Simulation summary

When the Ge_In defect in AlInCu₂Te₄ (#82) (1 in 5) is calculated with r²SCAN+D3(BJ)-ATM (remark: doubtful), the total magnetization of the cell is 0.940 μ_B.
We ran r2SCAN on the Bi_Se defect (next to 3 Mg and 1 Zn) in ZnCd₂MgSe₄ (#156) (1 in 16) (remark: doubtful: the moment doesn't fit the electron count, so bands are partly filled on this k-mesh) and found that its total magnetization of the cell is 0.778 μ_B and its largest on-site spin moment is 0.216 μ_B.
We ran r2SCAN on the Hᵢ (q = 0) defect in RhBaO₆I (#149) (27-atom cell) and found that its total magnetization of the cell is 1 μ_B and its largest on-site spin moment is 0.143 μ_B.
We ran PBEsol on the Fe_Ag defect in hcp silver (#194) (1 in 36) (remark: doubtful) and found that its total magnetization of the cell is 3.394 μ_B.
When a neutral Pb vacancy in Pb2FeTaO6 (Amm2) (30-atom cell) is calculated with vdW-DF (remark: not the ground state), the total magnetization of the cell is 12.97 μ_B and the largest on-site spin moment is 3.865 μ_B.
When the Al_Pt defect in L12-ordered Pt₃Cr (1 in 24) is calculated with PBEsol (remark: doubtful), the total magnetization of the cell is 22.34 μ_B.
When the Co_Al defect (site 3 of 3) in aluminum tetraoxycarbide (#36) (1 in 16) is calculated with r²SCAN+rVV10, the total magnetization of the cell is 4 μ_B and the largest on-site spin moment is 2.736 μ_B.
When the V_In (q = 0) defect in Al₃GaIn₂Sb₆ (#25) (48-atom cell) is calculated with r²SCAN+rVV10 (remark: doubtful), the total magnetization of the cell is 0.000 μ_B and the largest on-site spin moment is 0.000 μ_B.
When the Co_Cu defect in stannite-type CZTSe (1 in 8) is calculated with r²SCAN+rVV10 (remark: doubtful: the moment doesn't fit the electron count, so bands are partly filled on this k-mesh), the total magnetization of the cell is 2.445 μ_B and the largest on-site spin moment is 2.236 μ_B.
When the As_Se defect in GaCsSe₂ (#15) (1 in 16) is calculated with r2SCAN, the total magnetization of the cell is 1 μ_B and the largest on-site spin moment is 0.426 μ_B.
We ran HSE06 on the V_Fe (q = 0) defect in CrFe₂O₅ (#15) (48-atom cell) (remark: doubtful: the cells may be in different spin or electronic states, so their differences needn't come from the stated change) and found that its total magnetization of the cell is 2 μ_B and its largest on-site spin moment is 2.578 μ_B.
We ran HSE06 on the Ta_Zr defect in barium zirconate (#74) (1 in 8) (remark: doubtful) and found that its total magnetization of the cell is 0.000 μ_B and its largest on-site spin moment is 0.000 μ_B.
We ran LDA on the V_Cl (q = 0) defect (site 2 of 3) in MnCaCl₆ (#5) (32-atom cell) and found that its total magnetization of the cell is 13 μ_B and its largest on-site spin moment is 3.849 μ_B.
We ran PBEsol on N substituting for O (next to 1 Mg and 3 Sn) in MgSnO2 (Ama2) (1 in 16) and found that its total magnetization of the cell is 0.998 μ_B and its largest on-site spin moment is 0.221 μ_B.
When the Lu_Ba defect in B8 barium oxide (4.17% Lu) is calculated with vdW-DF-cx (remark: doubtful), the total magnetization of the cell is 0.247 μ_B and the largest on-site spin moment is 0.016 μ_B.
We ran LDA on the Sb_Mn defect (site 2 of 2) in Bi₂MnS₄ (#2) (1 in 4) (remark: not the ground state; doubtful: the moment doesn't fit the electron count, so bands are partly filled on this k-mesh) and found that its total magnetization of the cell is 14.83 μ_B and its largest on-site spin moment is 4.639 μ_B.
When the Hg_Tl defect in TlCsTe (#156) (1 in 9) is calculated with PBEsol (remark: doubtful), the total magnetization of the cell is 0.246 μ_B and the largest on-site spin moment is 0.036 μ_B.
We ran PBEsol on a neutral Na vacancy in KNaNbOF5 (P4/nmm) (36-atom cell) and found that its total magnetization of the cell is 1 μ_B and its largest on-site spin moment is 0.243 μ_B.
When the Ti_Ru defect in Al₂Ru (#70) (1 in 8) is calculated with HLE17, the total magnetization of the cell is 3.906 μ_B and the largest on-site spin moment is 1.722 μ_B.
We ran WC on a neutral Zr-on-Rh antisite in ZrRhAs (F-43m) (24-atom cell) and found that its total magnetization of the cell is 3.074 μ_B and its largest on-site spin moment is 0.556 μ_B.
We ran PBEsol on the Ge_N defect (6-fold site) in HfZnN₂ (#156) (1 in 18) and found that its total magnetization of the cell is 1 μ_B and its largest on-site spin moment is 0.226 μ_B.
We ran r²SCAN+D3(BJ)-ATM on As substituting for Te in Zn3S2Te (P63mc) (1 in 6) (remark: doubtful) and found that its total magnetization of the cell is 0.171 μ_B and its largest on-site spin moment is 0.037 μ_B.
When the Pb_Ag defect in α-silver gallium oxide (#166) (1 in 7) is calculated with PBEsol (remark: doubtful), the total magnetization of the cell is 0.435 μ_B and the largest on-site spin moment is 0.036 μ_B.
When the V_N (q = 0) defect (site 2 of 6) in AlB₂N₃ (#6) (48-atom cell) is calculated with LDA, the total magnetization of the cell is 1 μ_B and the largest on-site spin moment is 0.326 μ_B.
We ran r2SCAN on the P_S defect (site 2 of 3) in CrY₃BeS₇ (#173) (1 in 14) (remark: not the ground state) and found that its total magnetization of the cell is 5 μ_B and its largest on-site spin moment is 2.765 μ_B.
We ran PBEsol+D3(BJ) on the Hg_Na defect (site 2 of 2) in SnCaNa₂Br₆ (#146) (1 in 6) and found that its total magnetization of the cell is 1 μ_B and its largest on-site spin moment is 0.429 μ_B.
When the Ni_Cu defect (site 3 of 3) in Ga₃Cu₃Se₂Te₄ (#5) (8.33% Ni) is calculated with revPBE0, the total magnetization of the cell is 1 μ_B and the largest on-site spin moment is 0.941 μ_B.
We ran r²SCAN+D3(BJ)-ATM on the N_O defect (site 2 of 4) in SnTi₃O₈ (#3) (1 in 32) and found that its total magnetization of the cell is 1 μ_B and its largest on-site spin moment is 0.667 μ_B.
When a neutral Ni-on-Sc antisite (next to 6 Br) in Sc7NiBr12 (R-3) (40-atom cell) is calculated with HSE06, the total magnetization of the cell is 1 μ_B and the largest on-site spin moment is 0.931 μ_B.
When K substituting for Ca in CaAgAsO4 (I-4) (1 in 4) is calculated with PBEsol, the total magnetization of the cell is 0.983 μ_B and the largest on-site spin moment is 0.341 μ_B.
When the Ga_Sn defect in a sheet of tin selenide (1 in 18) is calculated with HSE06 (remark: doubtful), the total magnetization of the cell is 1 μ_B.
We ran HISS on Bi substituting for Fe (4-fold site) in Fe3O4 (I41/amd) (1 in 12) and found that its total magnetization of the cell is 51 μ_B and its largest on-site spin moment is 4.117 μ_B.